First-principles data

When tetragonal BiOCl(001)/cubic NaCl(100), lattice match 2 is calculated with r²SCAN+rVV10 with HSE06 band edges, the valence offset (film less substrate) is -0.850 eV and the conduction offset (film less substrate) is -4.17 eV.
When Rb3LuNb2O8 (space group P-3m1) is calculated with DFT (r2SCAN), the bulk modulus is 45 GPa.
We ran r²SCAN+rVV10 on tetragonal Ga2Te5(101) with a cubic NaCl(100) overlayer and found that its work of separation is 0.170 J/m², its shortest distance across is 3.19 Å and its interface dipole is -0.0857 eV.
We ran hybrid DFT (HSE06) on MgVO2 (space group I4_1/amd) and found that its calculated band gap is 2.9 eV.